La2Te2S (space group P-3m1) / GGA-PBEsol / V/N 34 Å^3/atom
CrB-type nickel monoboride, -3.6% biaxial strain in the (100) plane / AM05 / density of states within about 0.2 eV of the Fermi energy 0.298 states/eV per atom / mean Fermi velocity ⟨v_F⟩ 4.265 10⁵ m/s / strain energy E_s 27.45 meV/atom / mean biaxial stress (tension positive) -17.00 GPa